Simulation summary

[rSCAN] MgPb₃S₄ in R3̄m, neutral vacancy on the S sublattice (next to 6 Pb), 32-atom cell, from the pure elements: formation enthalpy = 2.38 eV
[HSE06 hybrid DFT] LaNi2Ga in P63/mmc: electronic DOS in a window of about ±0.2 eV centered on the Fermi energy = 0.570 states/eV per atom
[r²SCAN+rVV10] BaPbHgO₂Br₂ in Cm, (010) surface plane, 4.1 Å film: calculated smallest valence-to-conduction band gap at the same k-point = 3.563 eV
[HSE06 hybrid DFT] HfTa₂Nb₂ in R3̄m: calculated bandgap energy = 0.00 eV